Calculated properties

Formula & Space group & System & Method & Remark & Result \\
\hline
Ca2Pd6Ge3 & P-62m & (10-10) surface, 6.3 Å film & r2SCAN & - & DOS within ~0.2 eV of E$_F$ 0.444 states/eV per atom \\
MgZn2S3 & Cmc21 & - & HSE06 & - & calculated minimum direct band gap 3.774 eV \\
Nb2MoVS8 & Pmm2 & neutral S vacancy (next to 1 Mo and 2 Nb), 24-atom cell & rVV10 & - & DOS within ~0.4 eV of E$_F$ 0.486 states/eV per atom; spin polarization near E$_F$ -17.95 %; net spin magnetic moment per cell 4.23 μ_B; max. atomic spin moment m$_s$ 0.999 μ_B \\
hexagonal LaNi$_2$In & #194 & (11-20) slab, film 11.0 angstroms in thickness & r2SCAN & - & E$_{surf}$ 1.18 J m⁻² \\
Pt2CoNiAl6 & Pm & - & LDA & - & DOS within ~0.4 eV of E$_F$ 0.345 states/eV per atom \\
monoclinic magnesium sesquicarbide & #12 & (010) slab, film 14.0 angstroms in thickness & r2SCAN+rVV10 & - & calculated minimum direct band gap 2.167 eV \\
LiSc2NbO6 & R3 & Mo substituting for Nb, 1 in 4 & HSE06 & doubtful: differences from other cells or methods may come from unequal k-meshes, smearings or other settings & max. atomic spin moment m$_s$ 0.541 μ_B \\
cubic MnRuCoGa & #216 & (110) slab, film 8.2 angstroms in thickness & PET-OMat-S (machine-learned potential) & - & E$_{surf}$ 2.03 J m⁻² \\
orthorhombic HfZr$_5$FeNi & #42 & - & PBEsol+DMFT & - & largest screened d-shell local moment in the paramagnetic phase 0.525 μ_B; maximum instantaneous local moment of a d shell 1.781 μ_B; effective mass enhancement 1.216 \\
monoclinic Sc$_3$InGa$_2$Al$_4$N$_{10}$ & #5 & - & MS0 & doubtful: it includes the strain energy of another functional's geometry & mixing energy relative to In$_2$GaAl$_2$N$_5$ and Sc$_2$GaAl$_2$N$_5$ in the I-4m2 structure -6.751 meV per atom \\
monoclinic Pb$_4$SnSTe$_4$ & #8 & Bi$_{\mathrm{Te}}$ (site 4 of 4), on 1 of 12 sublattice sites & HSE06 & doubtful: it includes the strain energy of another functional's geometry & substitutional energy 1.49 eV \\
tetragonal RuPd$_2$NiGe$_2$ & #137 & (100) slab, film 7.3 angstroms in thickness & HSE06 & - & calculated band-gap energy 0.00 eV \\